## N dopant at the O site of amorphous Ga-Zn-O with cation ratio Ga:Zn = 1:1, O site originally coordinated by Ga (1.79 Å) and two Zn (1.90, 1.95 Å), EF at the CBM, referenced to ½N₂ and ½O₂
HISS results
remark: a learned potential made the glass; not checked against measurements, and a related check on crystals missed; one site in one model
energy of formation for charge state -1: 3.33 eV

## adsorbed CF₃C(O)CCO on Cu(111)
r2SCAN+rVV10//rev-vdW-DF2 results
remark: the same calculation in rev-vdW-DF2 missed its lab check
E_f (vs. H₂O(g), CH₄(g), HF(g), H₂(g)): 8.32 eV

## F dopant at the O site of amorphous In-Ga-O with cation ratio In:Ga = 1:5, O site originally coordinated by two Ga (1.82, 1.85 Å) and one In (2.13 Å), Fermi level at the CBM, referenced to ½F₂ and ½O₂
r²SCAN results
remark: a learned potential made the glass; not checked against measurements; one site in one model
energy of formation for charge state +1: -0.12 eV

## Cl on O's site in amorphous In-Zn oxide (In:Zn = 1:1), at an O site originally bonded to In at 2.10 Å, In at 2.14 Å, In at 2.17 Å, In at 2.18 Å, Fermi level at the conduction band minimum, against ½Cl2 and ½O2
HISS results
remark: a learned potential made the glass; not checked against measurements; one site in one model; includes a lasting rearrangement of the glass
energy of formation for charge state -1: 4.24 eV

## N dopant at the O site of amorphous In-Ga-O with cation ratio In:Ga = 1:1, at an O site originally bonded to Ga at 1.82 Å, In at 2.03 Å, Ga at 2.11 Å, Fermi level at the conduction band minimum, against ½N2 and ½O2
DD-PBE0 results
remark: a learned potential made the glass; not checked against measurements, and a related check on crystals missed; one site in one model
energy of formation for charge state +1: 5.55 eV

## CHCCH adsorbed on Rh(211)
RPBE//rev-vdW-DF2 results
remark: the same calculation in rev-vdW-DF2 missed its lab check
formation energy referenced to gas-phase CH₄ and H₂: 3.87 eV

## a-InGaZnO₄ with interstitial O, at a site where it rests at charge 0 as a peroxide ion, with O bonded to Ga at 1.96 Å, Zn at 2.07 Å, In at 2.38 Å, and O bonded to Ga at 2.05 Å, Ga at 2.12 Å, In at 2.38 Å, Fermi level at the conduction band minimum, against ½O2
HSE06 (relaxed in HSE06) results
remark: a learned potential made the glass; not checked against measurements, and a related check on crystals missed; one site in one model
energy of formation for charge state 0: 0.76 eV

## adsorbed CH₃CHC on Co(0001)
optB88-vdW//rev-vdW-DF2 results
remark: the same calculation in rev-vdW-DF2 missed its lab check
formation energy referenced to gas-phase CH₄ and H₂: 2.47 eV